Simulation summary

At the r²SCAN level, Mg₂GeSiN₄ (Pmn2₁, No. 31) shows a lattice thermal conductivity along the a axis at 300 K from the Boltzmann transport equation with r2SCAN of 74.98 W/mK, a BTE-calculated b-direction phonon thermal conductivity κph at 300 K in r2SCAN of 44.98 W/mK, a c-axis κ_lat at 300 K from first-principles Boltzmann transport (r²SCAN) of 70.50 W/mK, a MFP below which phonons contribute 50% of κ_lat at 300 K (r²SCAN, BTE) of 250.5 nm, an isotopically pure average lattice thermal conductivity at 300 K (r2SCAN, BTE) of 68.80 W/mK and a 4ph scattering rate Γ_4ph normalised by the total rate for heat-carrying modes at 300 K (BTE with r2SCAN force constants) of 1.7 %.
At the r²SCAN level, Hf6ON (R-3) (remark: without scattering by electrons; metallic, and in good metals electrons carry most of the heat; the lattice part leaves out scattering by electrons, so may be too high) shows a lattice thermal conductivity along the a axis at 300 K from the Boltzmann transport equation with r2SCAN of 13.11 W/mK, a BTE-calculated b-direction phonon thermal conductivity κph at 300 K in r2SCAN of 13.11 W/mK, a c-axis κ_lat at 300 K from first-principles Boltzmann transport (r²SCAN) of 15.31 W/mK, an isotopically pure average lattice thermal conductivity at 300 K (r2SCAN, BTE) of 14.35 W/mK and a phonon thermal conductivity κph in the direction where it is highest, from the Boltzmann equation with r2SCAN at 300 K of 15.31 W/mK.
According to r²SCAN, Mo3N2 (R-3m) (remark: without scattering by electrons; metallic, and in good metals electrons carry most of the heat; the lattice part leaves out scattering by electrons, so may be too high) has a lattice thermal conductivity along the a axis at 300 K from the Boltzmann transport equation with r2SCAN of 25.82 W/mK, a BTE-calculated b-direction phonon thermal conductivity κph at 300 K in r2SCAN of 25.82 W/mK, a c-axis κ_lat at 300 K from first-principles Boltzmann transport (r²SCAN) of 17.41 W/mK, an isotopically pure average lattice thermal conductivity at 300 K (r2SCAN, BTE) of 27.86 W/mK and a phonon thermal conductivity κph in the direction where it is highest, from the Boltzmann equation with r2SCAN at 300 K of 25.82 W/mK.
According to r2SCAN+rVV10, In₂SnSe (I4̄2d, No. 122) (remark: without scattering by electrons) has a lattice thermal conductivity along the a axis at 300 K from the Boltzmann transport equation with r2SCAN of 4.08 W/mK, a BTE-calculated b-direction phonon thermal conductivity κph at 300 K in r2SCAN of 4.08 W/mK, a c-axis κ_lat at 300 K from first-principles Boltzmann transport (r²SCAN) of 3.71 W/mK, an isotopically pure average lattice thermal conductivity at 300 K (r2SCAN, BTE) of 3.98 W/mK and a phonon thermal conductivity κph in the direction where it is highest, from the Boltzmann equation with r2SCAN at 300 K of 4.08 W/mK.
At the r²SCAN level, Be₅Te₃Se₂ (I4̄m2, No. 119) shows a lattice thermal conductivity along the a axis at 300 K from the Boltzmann transport equation with r2SCAN of 41.85 W/mK, a BTE-calculated b-direction phonon thermal conductivity κph at 300 K in r2SCAN of 41.85 W/mK, a c-axis κ_lat at 300 K from first-principles Boltzmann transport (r²SCAN) of 22.37 W/mK, a MFP below which phonons contribute 50% of κ_lat at 300 K (r²SCAN, BTE) of 116.9 nm, an isotopically pure average lattice thermal conductivity at 300 K (r2SCAN, BTE) of 48.12 W/mK and a 4ph scattering rate Γ_4ph normalised by the total rate for heat-carrying modes at 300 K (BTE with r2SCAN force constants) of 6.2 %.
According to r²SCAN, BaZrTeO6 (P-31c) has a lattice thermal conductivity along the a axis at 300 K from the Boltzmann transport equation with r2SCAN of 4.51 W/mK, a BTE-calculated b-direction phonon thermal conductivity κph at 300 K in r2SCAN of 4.51 W/mK, a c-axis κ_lat at 300 K from first-principles Boltzmann transport (r²SCAN) of 2.78 W/mK, a MFP below which phonons contribute 50% of κ_lat at 300 K (r²SCAN, BTE) of 18.1 nm, an isotopically pure average lattice thermal conductivity at 300 K (r2SCAN, BTE) of 3.97 W/mK and a 4ph scattering rate Γ_4ph normalised by the total rate for heat-carrying modes at 300 K (BTE with r2SCAN force constants) of 7.5 %.
According to r²SCAN, Ag₂ZnGeSeS₃ (Cm, No. 8) has a lattice thermal conductivity along the a axis at 300 K from the Boltzmann transport equation with r2SCAN of 1.04 W/mK, a BTE-calculated b-direction phonon thermal conductivity κph at 300 K in r2SCAN of 1.09 W/mK, a c-axis κ_lat at 300 K from first-principles Boltzmann transport (r²SCAN) of 0.83 W/mK, a MFP below which phonons contribute 50% of κ_lat at 300 K (r²SCAN, BTE) of 5.6 nm, an isotopically pure average lattice thermal conductivity at 300 K (r2SCAN, BTE) of 0.96 W/mK and a Γ_4ph/Γ_total of heat-carrying phonons (r2SCAN, 300 K) of 24.4 %.
At the r²SCAN level, In₃GaO₆ (R3̄, No. 148) shows a lattice thermal conductivity along the a axis at 300 K from the Boltzmann transport equation with r2SCAN of 12.45 W/mK, a BTE-calculated b-direction phonon thermal conductivity κph at 300 K in r2SCAN of 12.45 W/mK, a c-axis κ_lat at 300 K from first-principles Boltzmann transport (r²SCAN) of 10.46 W/mK, a MFP below which phonons contribute 50% of κ_lat at 300 K (r²SCAN, BTE) of 111.1 nm, an isotopically pure average lattice thermal conductivity at 300 K (r2SCAN, BTE) of 11.80 W/mK and a 4ph scattering rate Γ_4ph normalised by the total rate for heat-carrying modes at 300 K (BTE with r2SCAN force constants) of 3.3 %.